Simulation summary

At the transition-state theory on HSE06-D3(BJ)//r²SCAN+rVV10 level, H2O adsorbed on a full inhibitor layer of acetic acid (bound by AcOH + OH* → C2H3O2* + H2O; 3.4 per nm²) on amorphous SiO2 with 4.1 OH per nm² (1.45 nm² cell) (remark: r2SCAN+rVV10 missed its lab check on layers' densities and losses; one patch of a glass that a learned potential made; the slab has a lower form) shows an Arrhenius activation energy for molecular desorption (250 °C) of 0.42 eV, a log10[k_des,mol (s⁻¹)] at 150 °C of 11.0, a log10[k_des,mol (s⁻¹)] at 250 °C of 12.0, a log10[k_des,mol (s⁻¹)] at 350 °C of 12.7 and a log10[k_des,mol (s⁻¹)] at 450 °C of 13.1.